DFT results

Formula & Space group & Theory & Shear modulus G [GPa] & E-modulus [GPa] \\
\hline
Mg$_{30}$NbVO$_{32}$ & P4/mmm & r²SCAN+U & 128 & 305 \\
YCu2Ge2 & I4/mmm & DFT (PBEsol) & 61 & 154 \\
CdGeAsP & I212121 & r²SCAN+rVV10 & 34 & 89 \\
Tb$_{6}$Ni$_{2}$Hg & Immm & DFT (r2SCAN) & 23 & 61 \\
copper(II) metavanadate (CuV$_{2}$O$_{6}$) & P-1 & DFT (r2SCAN) & 30 & 72 \\
TlBaVO4 & Pnma & DFT (r2SCAN) & 18 & 49 \\
BaInGeH & P3m1 & DFT (r2SCAN) & 33 & 78 \\
AgCd$_{2}$AlTe$_{4}$ & I-42m & DFT (r2SCAN) & 15 & 41 \\
CoNbO4 & I41md & r²SCAN+rVV10 & 109 & 285 \\
Ba$_{2}$Zn$_{3}$In$_{5}$ & Ibam & DFT (r2SCAN) & 27 & 68 \\
Sc$_{2}$SiS & Cmcm & r²SCAN+rVV10 & 72 & 177 \\
NaAsS2 & P21/c & r²SCAN+rVV10 & 11 & 29 \\
Sc3TaN4 & R-3m & DFT (r2SCAN) & 167 & 409 \\
NbMoC & Fdd2 & r²SCAN+rVV10 & 145 & 371 \\
Cu$_{4}$MnTe$_{4}$ & I-42m & DFT (r2SCAN) & 21 & 56 \\
CsCl-type LaZn & Pm-3m & r²SCAN+rVV10 & 28 & 71 \\
ZrPd$_{6}$Cu & P4/mmm & DFT (r2SCAN) & 54 & 147 \\
PdTeBr$_{2}$ & P-1 & r²SCAN+rVV10 & 12 & 31 \\
Fe$_{5}$Ir & P-3m1 & DFT (r2SCAN) & 74 & 198 \\
ZnBe$_{2}$Te$_{3}$ & Imm2 & r²SCAN+rVV10 & 36 & 89 \\
ErFeC$_{2}$ & Amm2 & DFT (r2SCAN) & 98 & 244 \\
Mg$_{2}$Ru$_{3}$O$_{8}$ & C2/m & r²SCAN+U & 52 & 139 \\
ilmenite-type zinc metatitanate & R-3 & r²SCAN+U+rVV10 & 65 & 177 \\
Pb6Se5 & C2/m & r²SCAN+rVV10 & 17 & 46 \\
C2Cl4F2 & C2/m & r²SCAN+D4 & 4 & 10 \\
Ba2Fe2OS2F2 & I4/mmm & DFT (r2SCAN) & 39 & 100 \\
MgZnNiTi3O9 & P3 & r²SCAN+U & 82 & 214 \\
HfZr$_{2}$N & Cmc2$_{1}$ & DFT (r2SCAN) & 78 & 198 \\
Ti$_{6}$Zn$_{5}$In & P4/mmm & DFT (r2SCAN) & 49 & 129 \\
LiMnVF$_{6}$ & P321 & r²SCAN+U & 36 & 95 \\
Mg$_{3}$NiO$_{4}$ & I4/mmm & r²SCAN+U & 128 & 310 \\
Y$_{3}$Sb$_{5}$O$_{12}$ & I-43m & DFT (r2SCAN) & 47 & 116 \\